Simulation summary

According to revPBE+D3, monoclinic Mg3Cd4HgSe8 in Pm (biaxial ε_∥ = +2%, (010) plane) has a directional harmonic mean hole mass ⟨1/m_h*⟩⁻¹ of 0.330 m_0, an energy relative to the unstrained structure of 3.517 meV/atom and a direction-averaged in-plane stress σ_ip (positive for tension) of 1.085 GPa.
According to PBE+D3(BJ), trigonal Ga2TeSe in P-3m1 (remark: doubtful: the gap is so narrow that the bands may be inverted) has a directional harmonic mean hole mass ⟨1/m_h*⟩⁻¹ of 0.107 m_0.
According to GFN1-xTB (tight binding), hexagonal WMoS2Se2 in P-6m2 (-0.75% [1-100] uniaxial strain) has a directional harmonic mean hole mass ⟨1/m_h*⟩⁻¹ of 1.064 m_0, an energy relative to the unstrained structure of 0.524 meV/atom and a uniaxial stress (tension positive) of -1.218 GPa.
According to PBEsol, CsBa2AsBr2 in P-6m2 (remark: doubtful) has a directional harmonic mean hole mass ⟨1/m_h*⟩⁻¹ of 1.359 m_0.
According to PBE, Li5TaO5 in C2/m (-1.6% uniaxial strain along [100]) (remark: doubtful) has a directional harmonic mean hole mass ⟨1/m_h*⟩⁻¹ of 1.836 m_0.
According to PBEsol, orthorhombic Ga4SnSiO10 in Amm2 has a directional harmonic mean hole mass ⟨1/m_h*⟩⁻¹ of 2.538 m_0, a Voigt–Reuss–Hill shear modulus of 71.85 GPa and a modulus of elasticity (Hill average) of 191.2 GPa.
According to PBEsol, rhombohedral YAlO3 in R-3 (under 4.5 GPa pressure) has a directional harmonic mean hole mass ⟨1/m_h*⟩⁻¹ of 1.583 m_0.
At the LDA level, rhombohedral Sc2GaAlO6 in R3 (biaxial ε_∥ = -1.5%, (0001) plane) (remark: doubtful) shows a directional harmonic mean hole mass ⟨1/m_h*⟩⁻¹ of 1.698 m_0.
At the PBE level, rhombohedral H2TaNbO6 in R3 shows a directional harmonic mean hole mass ⟨1/m_h*⟩⁻¹ of 1.029 m_0.
According to PBEsol, trigonal Pb2Zn2S3Se in P3m1 has a directional harmonic mean hole mass ⟨1/m_h*⟩⁻¹ of 0.514 m_0.
According to PBEsol, cubic Rb2SiF6 in Fm-3m (remark: doubtful) has a directional harmonic mean hole mass ⟨1/m_h*⟩⁻¹ of 8.148 m_0.
According to PBEsol, tetragonal Sr3HfTiO7 in I4mm (biaxial ε_∥ = +2%, (110) plane) has a directional harmonic mean hole mass ⟨1/m_h*⟩⁻¹ of 1.439 m_0, an energy relative to the unstrained structure of 8.772 meV/atom and a direction-averaged in-plane stress σ_ip (positive for tension) of 5.184 GPa.
According to PBEsol, tetragonal Sr2TiSnO6 in P4/mmm (sheared by +6.75% between the [110] and [001] axes) (remark: doubtful) has a directional harmonic mean hole mass ⟨1/m_h*⟩⁻¹ of 1.103 m_0.
According to revPBE+D3(BJ), anatase-type SnO2 ((001) plane strained biaxially by +2.4%, remaining dimensions unchanged) (remark: doubtful) has a directional harmonic mean hole mass ⟨1/m_h*⟩⁻¹ of 2.993 m_0.
According to PBEsol, tetragonal Pb5S4Te in I-4m2 has a directional harmonic mean hole mass ⟨1/m_h*⟩⁻¹ of 0.568 m_0.
At the PBEsol level, proustite (Ag3AsS3) (-3% [0001] uniaxial strain) shows a directional harmonic mean hole mass ⟨1/m_h*⟩⁻¹ of 0.459 m_0, an energy relative to the unstrained structure of 0.791 meV/atom and a uniaxial stress (tension positive) of -0.416 GPa.
According to r2SCAN, tetragonal SiGe5N8 in I-4 (biaxial ε_∥ = +1%, (001) plane) (remark: doubtful) has a directional harmonic mean hole mass ⟨1/m_h*⟩⁻¹ of 1.552 m_0.
At the PBEsol level, Zn8S5Se3 in P3m1 shows a directional harmonic mean hole mass ⟨1/m_h*⟩⁻¹ of 0.346 m_0.
At the vdW-DF2 level, tetragonal Pb2SnTiO6 in P4/mmm (remark: doubtful) shows a directional harmonic mean hole mass ⟨1/m_h*⟩⁻¹ of 0.503 m_0.
At the PBEsol level, MgO (biaxial ε_∥ = +0.8%, (001) plane) shows a directional harmonic mean hole mass ⟨1/m_h*⟩⁻¹ of 0.834 m_0, an energy relative to the unstrained structure of 1.067 meV/atom and a direction-averaged in-plane stress σ_ip (positive for tension) of 2.548 GPa.
According to WC, a sheet of HfZrSn2Se8 has a directional harmonic mean hole mass ⟨1/m_h*⟩⁻¹ of 0.273 m_0.
At the PBE level, monoclinic HfZrO4 in Pc (+1% [001] uniaxial strain, lateral dimensions fixed) shows a directional harmonic mean hole mass ⟨1/m_h*⟩⁻¹ of 1.892 m_0, an energy relative to the unstrained structure of 0.917 meV/atom and a uniaxial stress (tension positive) of 2.955 GPa.
At the r2SCAN level, trigonal BaSrCaMgSn2O8 in P3m1 (remark: doubtful) shows a directional harmonic mean hole mass ⟨1/m_h*⟩⁻¹ of 1.848 m_0.
At the PBEsol level, trigonal Ga2PAs in P3m1 (sheared by +1.5% between the [11-20] and [1-100] axes) shows a directional harmonic mean hole mass ⟨1/m_h*⟩⁻¹ of 0.166 m_0, an energy relative to the unstrained structure of 0.727 meV/atom and a shear stress component of 0.726 GPa.
According to r2SCAN, trigonal GaAlN2 in P3m1 (biaxial ε_∥ = +0.5%, (0001) plane) has a directional harmonic mean hole mass ⟨1/m_h*⟩⁻¹ of 1.002 m_0.
According to r²SCAN+D3(BJ), AlBN2 in P-4m2 (+2% biaxial strain in the (110) plane, other dimensions held) has a directional harmonic mean hole mass ⟨1/m_h*⟩⁻¹ of 0.689 m_0, an energy relative to the unstrained structure of 11.51 meV/atom and a direction-averaged in-plane stress σ_ip (positive for tension) of 12.04 GPa.
According to PBEsol, tetragonal CaPbZr2O6 in P4/mmm (remark: doubtful) has a directional harmonic mean hole mass ⟨1/m_h*⟩⁻¹ of 1.786 m_0.
At the r2SCAN level, trigonal Ba3Si6N2O12 in P-3 shows a directional harmonic mean hole mass ⟨1/m_h*⟩⁻¹ of 1.923 m_0.
According to PBEsol, a nanosheet of Hf2ZrS5Se has a directional harmonic mean hole mass ⟨1/m_h*⟩⁻¹ of 0.227 m_0.
At the r2SCAN level, tetragonal NaCuTe in P4/nmm shows a directional harmonic mean hole mass ⟨1/m_h*⟩⁻¹ of 0.353 m_0.
At the PBEsol level, tetragonal Zn4SnSiO8 in I-4 (constrained to the Zn4GeSiO8 lattice) (remark: doubtful) shows a directional harmonic mean hole mass ⟨1/m_h*⟩⁻¹ of 4.195 m_0.
When TiO2 (anatase, I41/amd) is measured, the hole mass is 0.8 m_e. According to revPBE, trigonal TiO2 in P3221 (remark: doubtful) has a directional harmonic mean hole mass ⟨1/m_h*⟩⁻¹ of 1.664 m_0.